Computed values

Compound	Space group	Theory	Result
Ge4TeSe3	R3m, no. 160	r2SCAN+rVV10	enthalpy of formation -0.13 eV atom⁻¹
double perovskite MgLaNaTeO6	-	HSE06+D3	net spin moment 0.00 μB/atom